formula, case, method, remark, BE(Ta 4f7/2) relative to the Fermi edge with single-line experimental calibration [eV]
structurally distorted (100)-oriented cubic TaN with a bare surface, "surface Ta atom (bonded to 5 N, and to C of the adsorbate; 0.6 Å below the adsorbate-free surface's top heavy atom; one of 2 alike) beside reacted CF2 (split into C (on N and Ta) and 2 × F (on Ta)), at a coverage of 0.65/nm²", PBEsol ΔSCF on r²SCAN+rVV10 geometries, "its lab check passed, but had no case like this; the thin slab distorts; the surface is metastable, as it has a lower form; the slab is probably too thin, so it may be 0.4 eV off; its calibration, in a metal, may not carry over; other products may be lower", 23.80